Calculated properties

AlCl₆Cs₂Li [Fm3̄m, no. 225]
functional: evGW0@r²SCAN
computed Eg^dir: 7.178 eV

Zr2Ta3Al [Cmmm]
functional: PET-MAD-S 1.6 (machine-learned potential)
ΔHf: -0.05 eV per atom

NbS₂Te₂W [P6̄m2, no. 187]
functional: rVV10
cell volume per atom: 22.9 A^3/atom

Pb2Sn2SSe3 [Pmm2], -0.75% uniaxial strain along [010]
functional: BEEF-vdW
cell volume per atom: 29.3 A^3/atom

Au₄Mn [I4/m, no. 87]
functional: AM05
D(E) averaged from about 0.2 eV below to about 0.2 eV above EF: 0.326 states/eV per atom
degree of spin polarisation around EF: -8.09 %
max. atomic spin moment ms: 3.922 μB
lab value: ordered moment = 4.15 μB (for Mn, ordered alloy)

YPdSn [P-62m], on the lattice of LaPdSn
functional: r2SCAN
computed energy gap: 0.00 eV

Al₂CoNi [Cm, no. 8]
functional: rev-vdW-DF2
D(E) averaged from about 0.2 eV below to about 0.2 eV above EF: 0.544 states/eV per atom
average electron speed at the Fermi level: 3.317 10⁵ m/s

GeTe₄Zn₂ [I4̄, no. 82]
functional: vdW-DF3-opt2
cell volume per atom: 29.7 A^3/atom

I₆Pb₂Sn [C2/m, no. 12]
functional: rVV10
bulk modulus K: 17 GPa

ZnSiSb2 [I-42d], +1% biaxial strain in the (100) plane
functional: DD-RSH-CAM
computed energy gap: 1.03 eV

ordered Ta₀.₅Nb₀.₅W [Pm, no. 6]
functional: HSE06
D(E) averaged from about 0.2 eV below to about 0.2 eV above EF: 0.650 states/eV per atom
average electron speed at the Fermi level: 5.939 10⁵ m/s

HfN₃Sc₂ [I4/mmm, no. 139]
functional: HSE06
D(E) averaged from about 0.2 eV below to about 0.2 eV above EF: 0.147 states/eV per atom
Voigt–Reuss–Hill shear modulus: 187.8 GPa
VRH-averaged elastic modulus E: 447.4 GPa
stiffness matrix element C11: 487.4 GPa
stiffness matrix element C12: 121.4 GPa
stiffness matrix element C13: 113.1 GPa

K₂Li₂O₄Th [C2/m, no. 12]
functional: MACE-MPA-0 (machine-learned potential)
bulk modulus K: 45 GPa

AgCuSe₄SiZn [I4̄, no. 82]
functional: PET-MAD-S 1.6 (machine-learned potential)
lowest optical phonon frequency at Γ (imaginary shown as negative): 46.41 cm-1

KO₂RbTl₂ [Cm, no. 8]
functional: HSE06
average electron effective mass: 0.41 m_e

B2 AlRh
functional: PET-OMat-S (machine-learned potential)
remark: without LO-TO splitting
highest optical phonon frequency at Γ: 272 cm-1

BrCs [P6₃/mmc, no. 194]
functional: HSE06
computed energy gap: 5.39 eV
lab value: BrCs (Pm-3m): band gap = 7.3 eV

CuSe₂Ta [P6₃mc, no. 186]
functional: HISS
remark: doubtful
computed energy gap: 0.39 eV

AlLaZn₃ [I4mm, no. 107]
functional: HISS+SOC
computed energy gap: 0.00 eV

HfO₆SiSn₂ [R3, no. 146], under biaxial strain of -1% in the (0001) plane
functional: sX-LDA
computed Eg^dir: 3.759 eV
strain energy: 2.827 meV per atom
mean in-plane stress σ∥ (positive = tensile): -3.004 GPa

half-Heusler NbRhSn
functional: PBEsol+DMFT
largest screened d-shell local moment in the paramagnetic phase: 0.014 μB
maximum short-time (τ = 0) d-shell moment: 1.740 μB

Mg₂O₄Si [Fddd, no. 70]
functional: PET-MAD-S 1.6 (machine-learned potential)
structural energy difference relative to the Fd3̄m form: 29.32 meV per atom

O₆PtSrTe [P312, no. 149], under biaxial strain of -3% in the (0001) plane
functional: HSE06
computed energy gap: 4.41 eV

Ba₂MoO₈W [I4̄, no. 82]
functional: MGGAC
remark: doubtful
average electron effective mass: 2.27 m_e

S₆Te₂Zr [C2/m, no. 12], biaxially strained by -3% in the (001) plane, cell otherwise fixed
functional: HSE06+D3(BJ)
remark: without LO-TO splitting
highest optical phonon frequency at Γ: 338 cm-1

CaMgVI6 [P312], +2% biaxial strain in the (0001) plane, other dimensions held
functional: vdW-DF-cx
total magnetic moment per atom: 0.33 μ_B/atom

Ta6Te3S [Amm2], -1% uniaxial strain along [010]
functional: rVV10
cell volume per atom: 22.3 A^3/atom

Br₇RbSc₂ [Cmmm, no. 65]
functional: PBEsol
ΔHf: -1.81 eV per atom

O₆PbRuTe [P312, no. 149]
functional: SOGGA
remark: without LO-TO splitting
highest optical phonon frequency at Γ: 635 cm-1

CsNaZnS2 [C2/c]
functional: r2SCAN
computed Eg^dir: 3.102 eV

Au₃B₂ [R3̄c, no. 167]
functional: M11-L
D(E) averaged from about 0.2 eV below to about 0.2 eV above EF: 0.266 states/eV per atom

BiIn₂NiSn [P3m1, no. 156]
functional: WC
D(E) averaged from about 0.2 eV below to about 0.2 eV above EF: 0.506 states/eV per atom